Simulation summary

Task: estimate the r²SCAN with HSE06's shift result for non-crystalline Ga0.08Ge0.28Se0.64 (remark: a learned potential made the glass; this method failed a lab check: Tauc gap, between like materials).
Answer: computed E_Tauc 1.53 eV

Task: estimate the r²SCAN+rVV10 result for non-crystalline Al0.7Si0.14Hf0.09La0.07O1.615 (remark: a learned potential made the glass).
Answer: mass density (ρ) 3.996 g/cm³, Young's modulus E 128 GPa, average coordination number of the cations 4.77, average bond length 1.895 Å and E_form -3.28 eV per atom

Task: estimate the r2SCAN result for non-crystalline Zr0.33Si0.31La0.25Ti0.11O1.875 (remark: a learned potential made the glass).
Answer: zero-frequency dielectric constant 17.1

Task: estimate the r²SCAN+rVV10 result for non-crystalline Hf0.45Y0.3Al0.25O1.725 (remark: a learned potential made the glass).
Answer: mass density (ρ) 6.912 g/cm³, Young's modulus E 132 GPa, average coordination number of the cations 6.04, average bond length 2.118 Å and E_form -3.66 eV per atom